Computed values

Calculations on Zr2InC MAX phase (P63/mmc) (+1.5% biaxial strain in the (0001) plane) with DFT (LDA) yield a density of states N(E) averaged over approximately E_F ± 0.2 eV of 0.293 states/eV per atom, an elastic strain energy of 7.282 meV atom⁻¹ and an average of the two in-plane principal stresses (tension taken as positive) of 4.325 GPa.
With DFT (LDA), we obtain for Ni2Ge (P63/mmc) (on the lattice of Ni2Si) a magnetic moment per atom of 0.00 μ_B/atom.